Computed values

We ran DFT (r2SCAN) on N_O (site 1 of 2) in CdBi2PbO6 (R3, rhombohedral) (1-in-24 replacement) and found that its total spin moment ms of the cell is 1 μ_B and its maximum local spin moment is 0.568 μ_B.

We ran hybrid DFT (HSE06) on K substituting for Cs (site 1 of 2) in Cs3RhF6 (R-3) (1 in 9) (remark: doubtful: it relaxed to a cell whose proportions differ from the given one's by over 8%) and found that its energy of substitution is -0.41 eV.